Pd(111) (clean surface), surface Pd atom (bonded to 9 Pd, and to C and Al of the adsorbate; 0.2 Å above the adsorbate-free surface's top heavy atom) beside the adsorbed product of the step AlMe3 → AlMe2* + Me*, surface coverage 0.95 nm⁻² by r2SCAN on r2SCAN+rVV10 geometries (remark: the product may have lower forms) -> Bader charge of Pd (ground state) -0.12 e, Bader charge of Pd (with the core hole, counting its charge) 0.09 e